First-principles data

HSE06 hybrid DFT predicts that Ba4Cd2As3P [Cm] has a ΔHf of -1.03 eV atom⁻¹.

HISS gives the BaPdO3 (10-10) surface [P63mc] (9.8 Å film) (remark: doubtful: it includes the strain energy of another functional's geometry) a surface energy σ of 0.52 J m-2.

r2SCAN meta-GGA gives the MgAuZn2 (100) surface [I4/mmm] (4.0 Å film) (remark: doubtful) a work function Φ of 3.73 eV.

DFT (PBEsol) gives In2Ga2Al3N7 [R3m] a Voigt–Reuss–Hill shear modulus of 86.18 GPa, a polycrystalline Young's modulus (Hill) of 221.7 GPa, an elastic constant C11 of 308.3 GPa and an elastic constant C12 of 107.1 GPa.

HSE06 hybrid DFT gives the Sc2Pt2Ga3Al (010) surface [Cm] (4.2 Å film) (remark: doubtful: it includes the strain energy of another functional's geometry) a surface energy σ of 1.63 J m-2.

DFT (PBEsol) gives Ir2B3 [P63/mmc] (remark: without LO-TO splitting) a highest phonon wavenumber at q = 0 (without LO–TO splitting) of 672 cm⁻¹.

r2SCAN+rVV10 predicts that Mo substituting for Nb in VTa2NbC4 [R-3m] (1 in 4) has an energy of substitution of 1.44 eV.

OFR2 predicts that the neutral V_{Ni} defect in ScRuNiSi2 [I-4m2] (25-atom cell) has an electronic DOS in a window of about ±0.4 eV centered on the Fermi energy of 0.521 states/eV per atom.

r2SCAN meta-GGA gives the RuGa2 (001) surface [Fddd] (6.5 Å film) a surface energy σ of 1.81 J m-2.

HSE06 hybrid DFT predicts that the N_{O} defect (next to 1 H and 1 P) in ferroelectric rubidium dihydrogen orthophosphate [Fdd2] (1 in 16) (remark: doubtful: the cell isn't fully relaxed) has an energy of substitution of 4.78 eV.

HSE06 hybrid DFT gives the neutral Sn_{Ca} defect in Ca3CoIn3Sn2 [P-62m] (27-atom cell) an electronic DOS in a window of about ±0.4 eV centered on the Fermi energy of 0.216 states/eV per atom.

HSE06 hybrid DFT gives Pt3Ni5 [Cmmm] a largest on-site spin moment of 1.340 μB.

SCAN+rVV10 predicts that the (001) surface of In5As3Sb2 [C2/m] (13.1 Å film) has an electronic DOS in a window of about ±0.2 eV centered on the Fermi energy of 0.416 states/eV per atom.

HSE06+D3(BJ) predicts that NbSnS3Se [Pm] has a calculated electronic band gap of 0.00 eV.

r2SCAN+SOC predicts that In2AsSb [C2/m] has an electronic DOS in a window of about ±0.2 eV centered on the Fermi energy of 0.498 states/eV per atom.

MACE-MPA-0 (machine-learned potential) predicts that the neutral V_{Cu} defect (site 1 of 3) in AgCu5 [P4/mmm] (54-atom cell, Ag-rich) has a formation enthalpy of 1.08 eV.

MACE-MPA-0 (machine-learned potential) gives the Mo_{Nb} defect (site 2 of 2) in Ti5Nb3CN7 [Cm] (1 in 6) an energy of substitution of 1.22 eV.

MACE-MPA-0 (machine-learned potential) gives LaFeCoAsN [Cmc21] a ΔHf of -0.74 eV atom⁻¹.

MACE-MPA-0 (machine-learned potential) gives Pd substituting for Pt (site 1 of 4) in Mg2ZrPt9 [P4/mmm] (1 in 18) an energy of substitution of 0.25 eV.

DFT (PBEsol) predicts that Bi4AlGa3O12 [P2] has a volume per atom of 13.7 Å³/atom.

r2SCAN meta-GGA gives the (100) surface of SrIn8 [I4/mmm] (19.6 Å film) (remark: doubtful: the cells may differ in a second way, such as a distortion that only some of them made, so their differences needn't come from the stated change) a separation of the film's two opposite outermost atomic planes of 19.41 angstrom.

HSE06 hybrid DFT predicts that the Ni6SnTeSe (100) surface [I4mm] (7.4 Å film) has a work function Φ of 4.59 eV.

HSE06 hybrid DFT gives L12 Fe3Ga (remark: doubtful: the run may have ended in a false, metastable or unconverged electronic or spin state) an electronic DOS in a window of about ±0.4 eV centered on the Fermi energy of 0.537 states/eV per atom and a near-EF spin polarization of -54.00 %.

DFT (PBEsol) gives S substituting for N in Hf3GaN2 [P63/mmc] (1 in 16) an energy of substitution of 2.25 eV.

TASK predicts that the In_{Sn} defect in stannite MgCu2SnSe4 (1 in 4) has a calculated largest gap near EF of 0.679 eV and a calculated energy of the lowest unoccupied state relative to the highest occupied state of 0.000 eV.

r2SCAN meta-GGA predicts that Mg9InSn2 [P4/mmm] (remark: doubtful) has an electronic DOS in a window of about ±0.4 eV centered on the Fermi energy of 0.328 states/eV per atom.

HSE06 hybrid DFT predicts that a (001)-oriented slab of Pd2Al (about 15 Å thick, with Ag for the outermost Pd) (remark: doubtful) has an electronic DOS in a window of about ±0.2 eV centered on the Fermi energy of 0.270 states/eV per atom.

HSE03 predicts that the La_{Ca} defect in CaYNi2As2 [P-3m1] (1 in 4) has an electronic DOS in a window of about ±0.4 eV centered on the Fermi energy of 0.288 states/eV per atom.

r2SCAN+rVV10 gives the Al_{S} defect in gallium monosulfide [R-3m] (1 in 26) an energy of substitution of 4.50 eV.

HSE12 gives a sheet of SnTeS4 [C2/m] (5 layers) (remark: doubtful: the cell may not be fully relaxed) a calculated smallest valence-to-conduction band gap at the same k-point of 1.668 eV.

HSE06 hybrid DFT predicts that SrYAuSe3 [P21/m] has a calculated smallest valence-to-conduction band gap at the same k-point of 1.185 eV.

DFT-LDA gives the (10-10) surface of Y3PtAu2In3 [P-62m] (6.6 Å film) (remark: doubtful: it includes the strain energy of another functional's geometry) a surface energy σ of 1.60 J m-2.